HSE06 predicts that a (100)-oriented surface of HfNiGe₂ in P4/nmm (7.6 Å film) (remark: doubtful: it includes the strain energy of another functional's geometry) has a surface energy of 1.71 J/m2.
HSE06 predicts that the (10-11) surface of V2Pd2C in R-3m (7.3 Å film) (remark: doubtful: it includes the strain energy of another functional's geometry) has a surface energy of 1.94 J/m2.
PET-MAD-S 1.6 (machine-learned potential) predicts that the (11-20) surface of VTa2NbC4 in R-3m (7.7 Å film) has a surface energy of 3.54 J/m2.
SOGGA predicts that the (110) surface of HfRhCuZn in F-43m (10.9 Å film) (remark: doubtful: it includes the strain energy of another functional's geometry) has a surface energy of 1.90 J/m2.
LDA predicts that a (110)-oriented surface of CaLa₄Te₅ in I4/mmm (12.7 Å film) (remark: doubtful: it includes the strain energy of another functional's geometry) has a surface energy of 0.54 J/m2.
PBEsol gives a (010)-oriented surface of Mg₃HfTi₂N₆ in C2/m (13.8 Å film) a surface energy of 2.54 J/m2.
PBEsol gives a (110)-oriented surface of Y₅CuIn₄ in P4/mmm (9.9 Å film) a surface energy of 1.02 J/m2.
mBEEF predicts that a (100)-oriented surface of HfTi₂N in Cmmm (11.4 Å film) (remark: doubtful: it includes the strain energy of another functional's geometry) has a surface energy of 1.95 J/m2.
LDA predicts that the (110) surface of NbN in I41md (5.1 Å film) (remark: doubtful: it includes the strain energy of another functional's geometry) has a surface energy of 3.39 J/m2.
r2SCAN+SOC gives a (010)-oriented surface of Fr₄RbBr₅ in Immm (10.9 Å film) (remark: doubtful: it includes the strain energy of another functional's geometry) a surface energy of 0.09 J/m2.
PBEsol predicts that a (101̄0)-oriented surface of CoNi₂Zn in R3̄m (4.3 Å film) has a surface energy of 2.17 J/m2.
PET-OMAD-S (machine-learned potential) gives a (010)-oriented surface of ordered Mg₀.₂₅Zn₀.₇₅S in Cm (7.7 Å film) a surface energy of 0.46 J/m2.
HSE12s gives the (010) surface of SrRuSi2 in P21/m (8.1 Å film) (remark: doubtful: it includes the strain energy of another functional's geometry) a surface energy of 1.24 J/m2.
HSE06 gives a (110)-oriented surface of Ca₂Mg₃La in P4/mmm (11.0 Å film) (remark: doubtful: it includes the strain energy of another functional's geometry) a surface energy of 0.65 J/m2.
SG4 predicts that a (110)-oriented surface of HfTi₂AlN in Cmcm (6.0 Å film) (remark: doubtful: it includes the strain energy of another functional's geometry) has a surface energy of 2.56 J/m2.
PBEsol predicts that a (101̄0)-oriented surface of PtAl₄Si in R3̄m (4.9 Å film) has a surface energy of 1.33 J/m2.